gaseous CrO2(OEt)2, name: diethoxodioxochromium by ωB97M-V//ωB97X-D3(BJ) => O 2p character of the orbital vacated on vertical ionization 79 %, C 2p character of the orbital vacated on vertical ionization 12 %, H 1s character of the orbital vacated on vertical ionization 6 %, RMS radius of the orbital vacated by vertical ionization 2.0 angstrom